{"formula": "gas-phase ion-pair formation e⁻ + SnCl(OEt) → Sn(OEt)⁺ + Cl⁻ + e⁻", "xc": "CCSD(T)//ωB97X-D3(BJ)", "remark": "not checked against measurements", "reaction threshold energy from thermochemistry at 0 K [eV]": 6.99}
{"formula": "gas-phase dipolar dissociation e⁻ + AlBr → Al⁺ + Br⁻ + e⁻", "xc": "CCSD(T)//ωB97X-D3(BJ)", "remark": "not checked against measurements", "reaction threshold energy from thermochemistry at 0 K [eV]": 7.17}
{"formula": "gas-phase dissociative ionization e⁻ + GeMe2(OMe) → GeMe(OMe) + CH3⁺ + 2 e⁻", "xc": "CCSD(T)//ωB97X-D3(BJ)", "remark": "not checked against measurements", "reaction threshold energy from thermochemistry at 0 K [eV]": 11.33}
{"formula": "gas-phase electron-impact dissociative ionization SiH2F + e⁻ → F⁺ + SiH2 + 2e⁻", "xc": "CCSD(T)//ωB97X-D3(BJ)", "remark": "not checked against measurements", "reaction threshold energy from thermochemistry at 0 K [eV]": 22.69}
{"formula": "gas-phase electron-impact dissociative ionization RuF4 + e⁻ → F⁺ + RuF3 + 2e⁻", "xc": "ωB97M-V//ωB97X-D3(BJ)", "remark": "not checked against measurements", "reaction threshold energy from thermochemistry at 0 K [eV]": 20.71}
{"formula": "gas-phase electron-impact dissociative ionization ReO2(OH) + e⁻ → O⁺ + ReO(OH) + 2e⁻", "xc": "r²SCAN-D4//ωB97X-D3(BJ)", "remark": "not checked against measurements", "reaction threshold energy from thermochemistry at 0 K [eV]": 20.89}
{"formula": "gas-phase dissociative ionization e⁻ + tBuCHO → tBu⁺ + HCO + 2 e⁻", "case": "parent molecule: 2,2-dimethylpropanal", "xc": "B2GP-PLYP-D3(BJ)//ωB97X-D3(BJ)", "remark": "this method's mean absolute error is over its lab check's limit", "reaction threshold energy from thermochemistry at 0 K [eV]": 10.02}
{"formula": "gas-phase dissociative electron attachment e⁻ + Si(NMe2)(OMe)2 → Si(OMe)2 + NMe2⁻", "xc": "B2GP-PLYP-D3(BJ)//ωB97X-D3(BJ)", "remark": "not checked against measurements", "reaction threshold energy from thermochemistry at 0 K [eV]": 1.50}
{"formula": "gas-phase dissociative electron attachment e⁻ + GeMe3I → GeMe2I + CH3⁻", "xc": "ωB97M-V//ωB97X-D3(BJ)", "remark": "not checked against measurements", "reaction threshold energy from thermochemistry at 0 K [eV]": 3.28}
{"formula": "the gas-phase dissociative ionization e⁻ + As(vinyl)3 → As(vinyl)2 + C2H3⁺ + 2 e⁻", "xc": "ωB97M-V//ωB97X-D3(BJ)", "remark": "not checked against measurements", "reaction threshold energy from thermochemistry at 0 K [eV]": 11.31}
{"formula": "the gas-phase dissociative ionization e⁻ + ZnMePh → ZnMe + Ph⁺ + 2 e⁻", "xc": "ωB97M-V//ωB97X-D3(BJ)", "remark": "not checked against measurements", "reaction threshold energy from thermochemistry at 0 K [eV]": 11.64}
{"formula": "electron-attachment-induced cleavage of vapor-phase MoOBr2 into neutral MoOBr and the atomic bromine anion", "xc": "B2GP-PLYP-D3(BJ)//ωB97X-D3(BJ)", "remark": "not checked against measurements", "reaction threshold energy from thermochemistry at 0 K [eV]": 0.67}
{"formula": "the gas-phase dissociative ionization e⁻ + α-terpinene → C7H9 (SMILES CC1=CC=[C]CC1) + iPr⁺ + 2 e⁻", "case": "parent molecule: 1-isopropyl-4-methyl-1,3-cyclohexadiene", "xc": "ωB97M-V//ωB97X-D3(BJ)", "reaction threshold energy from thermochemistry at 0 K [eV]": 11.50}
{"formula": "gas-phase dissociative electron attachment e⁻ + TeH(NEtMe) → TeH⁻ + NEtMe", "xc": "r²SCAN-D4//ωB97X-D3(BJ)", "remark": "not checked against measurements", "reaction threshold energy from thermochemistry at 0 K [eV]": -0.57}
{"formula": "gas-phase dissociative electron attachment e⁻ + PH2(SiMe3) → PH(SiMe3)⁻ + H", "xc": "CCSD(T)//ωB97X-D3(BJ)", "remark": "not checked against measurements", "reaction threshold energy from thermochemistry at 0 K [eV]": 1.74}
{"formula": "the gas-phase dissociative ionization e⁻ + AlFBr2 → AlBr2⁺ + F + 2 e⁻", "xc": "ωB97M-V//ωB97X-D3(BJ)", "remark": "not checked against measurements", "reaction threshold energy from thermochemistry at 0 K [eV]": 14.03}